| crystal | symmetry | case | functional | valence band maximum below the vacuum level [eV] |
|---|---|---|---|---|
| ordered In₀.₅Ga₀.₅F₃ | R3̄, rhombohedral | (112̄0) surface, 7.8 Å thick film | hybrid DFT (HSE06) | 11.43 |
| Pb₄SnS₅ | I4/m, tetragonal | (110) surface, 19.7 Å thick film | DFT-LDA | 4.33 |
| K₂LiInAs₂ | Cmce, orthorhombic | (110) surface, 9.9 Å thick film | DFT (r2SCAN) | 3.62 |
| CaTlBr₃ | P2₁/m, monoclinic | 2D sheet, 2-layer slab | HISS+SOC | 7.26 |
| Ag₂CdSiSSe₃ | Cm, monoclinic | (010) surface, 8.2 Å thick film | DFT-LDA | 5.80 |
| CsO₄Br | I4₁/amd, tetragonal | (001) surface, 18.5 Å thick film | DFT (r2SCAN) | 7.65 |
| CuC₄N₂H₄Cl₂ | - | neutral carbon-on-nitrogen antisite (C_N) in a sheet, simulation box of 26 atoms | r2SCAN+rVV10 | 5.96 |
| imiterite (Ag2HgS2) | P21/c | (010) surface, 3.9 Å film | DFT (r2SCAN) | 5.56 |
| Rb₂KAt₃ | P3̄m1, trigonal | (112̄0) surface, 5.2 Å thick film | BEEF-vdW | 5.46 |
| CdHg₂S₂Se | Cmc2₁, orthorhombic | (010) surface, 3.6 Å thick film | hybrid DFT (HSE06) | 5.95 |
| ordered Ga₀.₂Al₀.₈As₀.₆Sb₀.₄ | I4̄m2, tetragonal | (100) surface, 4.2 Å thick film | hybrid DFT (HSE06) | 5.55 |
| BaMgO₂ | Pnma, orthorhombic | (001) surface, 6.0 Å thick film | TM | 4.80 |